First-principles data

Task: estimate the r2SCAN meta-GGA result for Zr12Si8SeS3 in Pmmn.
Answer: volume 18 A^3/atom

Task: estimate the r2SCAN meta-GGA result for BiRuS in P213, No. 198.
Answer: mass per unit volume 9.79 g/cm^3, decomposition energy (negative if stable) 186 meV per atom, E_coh per atom 4.02 eV/atom and electronic density of states at the Fermi level N(E_F) 0.61 per eV per atom

Task: estimate the r2SCAN meta-GGA result for Ac in Fm-3m, No. 225 (nonmagnetic calculation).
Answer: formation enthalpy 0.0 eV/atom

Task: estimate the r2SCAN meta-GGA result for Mg2TiIr2 in I4/mmm, No. 139.
Answer: net magnetization 0.0 μB per atom

Q: What does r2SCAN meta-GGA give for Li2GdScNb20O32 in P1, No. 1?
A: The incompressibility is 99 GPa.

Q: What does r2SCANh give for La3AuMo6O24 in P1?
A: The net magnetization is 0.0 μB per atom.

Q: What does HSE06 hybrid DFT give for Sr4Bi2O in I4mm, No. 107?
A: The computed minimum direct band gap is 1.60 eV and the computed band gap with SOC is 0.89 eV.

Task: estimate the r2SCAN meta-GGA result for a (100)-oriented Y2RuIr surface in Fm-3m, No. 225.
Answer: surface energy σ 2.1 J/m²

Q: What does r2SCAN+rVV10 give for a (0001)-oriented MgCd3Sb8Si2Br16 surface in P3m1, No. 156?
A: The surface energy σ is 0.1 J/m².

Q: What does r2SCAN+rVV10 give for K2PtTe2 in Immm, No. 71?
A: The volume is 32 A^3/atom.

Q: What does r2SCAN meta-GGA give for TlIn7Te8Se4 in P1?
A: The incompressibility is 20 GPa.

Task: estimate the r2SCAN+rVV10 result for TlZn8Te6Se3 in P1.
Answer: incompressibility 50 GPa

Q: What does r2SCAN meta-GGA give for InSi18As6 in P-31m, No. 162?
A: The formation enthalpy is 0.0 eV/atom.

Task: estimate the r2SCAN+rVV10 result for UOTe in P4/nmm, No. 129.
Answer: formation enthalpy -2.4 eV/atom

Q: What does r2SCAN meta-GGA give for Sr2IrBe in R3m, No. 160?
A: The incompressibility is 28 GPa.

Task: estimate the r2SCAN meta-GGA result for HfTi2TaVC5 in Cm, No. 8 (remark: the magnetic order is undecided).
Answer: maximum on-site magnetic moment 0.30 μ_B, spontaneous magnetization 0.00 T, magnitude of the spin polarization at the Fermi level 0.00 % and ferromagnetic stabilization energy relative to the lowest competing magnetic order -1 meV per magnetic atom